Calculated properties

SnTiGe2Te2 [P4mm]
functional: LDA
lowest zone-centre optic mode frequency (negative when imaginary): 34.02 1/cm

ordered Ga0.8Al0.2P0.8Sb0.2 [Imm2], -1% biaxial strain in the (001) plane
functional: MACE-MPA-0 (machine-learned potential)
lowest zone-centre optic mode frequency (negative when imaginary): 66.23 1/cm

cubic CaTiO3 [Pm-3m]
functional: LDA
remark: without LO-TO splitting
ω_max(Γ): 618 1/cm

RbCdInBr6 (rubidium cadmium indium bromide) [P312]
functional: r²SCAN
mass density: 3.955 g/cm³
average nearest-neighbor distance: 2.792 Å
unit-cell parameter a: 7.069 Å
unit cell dimension c: 7.685 Å
average nearest-neighbor distance at the 2-coordinate Br site: 2.742 Å

AgZnInS3 (silver zinc indium sulfide) [Cm]
functional: GGA-PBEsol
me*: 0.09 m₀

CaIr2B2 [Fddd]
functional: GGA-PBEsol
dimensionless electron–phonon coupling λel-ph: 0.193
average distance an electron travels between collisions at 300 K: 12.14 nm

ordered Mg0.5Zn0.5S [Pna2_1], -0.5% biaxial strain in the (001) plane
functional: PET-OMat-S (machine-learned potential)
cell volume per atom: 21.5 Å3/atom

TiC (titanium carbide) [P-6m2]
functional: r²SCAN
lowest zone-centre optic mode frequency (negative when imaginary): 28.80 1/cm